First-principles data

## tetragonal GaAlSb2 in No. 115, W dopant on an Al site, ordered phase of the alloy, optimal growth conditions for incorporation, chemical potentials of 0 eV (W) and -0.48 eV (Al) relative to their elemental references
r2SCAN+rVV10 with HSE06 band edges results
remark: the defect may not keep this charge in a larger cell; not checked against measurements
formation energy (charge -2, Fermi level at VBM): 6.33 eV

## In-Zn-O in the amorphous phase (In:Zn at. ratio 1:2), Zn atom (with a share of the trapped electrons; neighbours O at 1.90 and 2.05 Å; nearest metal Zn at 2.39 Å; 1.72 Å from the defect) at an O vacancy (charge 0; the missing O was bonded to 1 In and 3 Zn; nearest metals Zn at 1.7 Å, Zn at 1.8 Å, In at 2.2 Å, Zn at 2.7 Å and In at 3.0 Å)
LAK on r2SCAN geometries results
remark: such values missed their lab check; a learned potential made the glass; it may ionize in a larger cell; includes a lasting rearrangement of the glass
zinc-67 quadrupolar coupling C_Q: 39.6 MHz
quadrupolar asymmetry: 0.83